[rev-vdW-DF2] H₂O(ads) → OH(ads) + H(ads) on Mo(110) at a CH₂CHCHCH₂ precoverage of 1.8 nm⁻², lateral cell area: 1.12 nm² (remark: the layer has a lower arrangement that the search missed): length of the breaking O-H bond in the transition state = 1.19 angstrom, transition-state imaginary-mode wavenumber with immobile slab atoms, sign dropped = 1088 cm-1, net Bader charge on the adsorbate in the activated complex = -0.37 e, zero-point energy contribution to the forward activation barrier = -0.16 eV